Calculated properties

DFT (r2SCAN) predicts that lithium diffusion by exchange with a vacancy in Ru1 Ti1 (#221) (replacing ruthenium, with a ruthenium-site vacancy as its partner) has a Bader charge of Li (in the lowest state) of 0.81 e, a magnetic moment of Li (in the lowest state) of 0 μB, a relaxation volume (in the lowest state) of -3.3 Å³, a shortest Li-Ti distance (in the lowest state) of 2.64 Å and a shortest Li-Ru distance (in the lowest state) of 3.04 Å.

DFT (r2SCAN) gives an extra Li atom in amorphous Ru70Ta30 (relaxed from the largest voids, mean over sites) (remark: a learned potential made the glass) a Bader charge of Li (at rest) of 0.82 e, a Bader volume of Li (at rest) of 2.8 Å³, a magnetic moment of Li (at rest) of 0 μB and a distance from Li to its nearest atom (at rest) of 2.39 Å.

DFT (r2SCAN) predicts that a lithium interstitial defect (Li_i) in Ta (#229) has a Bader charge of Li of 0.75 e, a magnetic moment of Li of 0 μB, a relaxation volume of 13.6 Å³ and a shortest Li-Ta distance of 2.12 Å.